Computed values

1. bare (-111) surface of monoclinic ZrO2, surface Zr atom (bonded to 6 O and H; 1.4 Å below the adsorbate-free surface's top heavy atom) beside intact adsorbed SiH2(NHtBu)2, areal coverage of 0.75 per square nanometer: r²SCAN on r²SCAN+rVV10 geometries net Bader charge of the zirconium atom in the ground state 2.61 e, Zr Bader charge (core-hole state, incl. hole charge) 2.63 e